the oxygen vacancy with adjacent nitrogen substitution (2 N for 2 O) close to the interface of amorphous SiO₂ on amorphous InGaZnO₄ (model 2) (within non-crystalline InGaZnO₄, 3.2 Å from interface no. 1) was studied in HSE06 (remark: one site in one model; the defect moves or rebonds away from this site; this method missed its lab check), where its isotropic N-14 hyperfine coupling of the atom with the most spin (charge state +3) equals 28.1 MHz.
Within HSE06, an O vacancy with 2 N in place of 2 O beside it near the interface of amorphous Al2O3 on amorphous InGaZnO4 (1.2 Å into the amorphous Al2O3 from interface 1) (remark: one site in one model; this method missed its lab check) is found to have an isotropic N-14 hyperfine coupling of the atom with the most spin (charge state +4) of 38.8 MHz.
a near-interface O vacancy with added NH, for a-HfO₂ on a-InGa₃Zn₂O₈ (within non-crystalline InGa₃Zn₂O₈, 0.7 Å from interface no. 1) was studied in HSE06 (remark: one site in one model; the passivant doesn't stay bonded at the defect; this method missed its lab check), where its isotropic N-14 hyperfine coupling of the atom with the most spin (charge state +1) equals 26.5 MHz.
a twofold-coordinated N with a dangling bond (bonded to two Si) near Si₃N₄/GaN interfaces on polar GaN faces (a-Si₃N₄/GaN(0001) Ga-face, interface 1, 3.3 Å into the a-Si₃N₄) was studied in HSE06 (remark: one site in one model; this method missed its lab check), where its isotropic N-14 hyperfine coupling of the atom with the most spin (charge state 0) equals 25.2 MHz.